[DSH] hexagonal Na3Ca3InP4 [No. 186], substitutional lithium on the sodium site (LiNa), on 1 of 12 sublattice sites: calculated widest gap near the Fermi level = 2.008 eV, calculated gap between filled and empty levels = 2.008 eV
[HSEsol] Na2ThP2 [P-3m1], (11-20) surface, 10.9 Å film: calculated band gap = 1.6 eV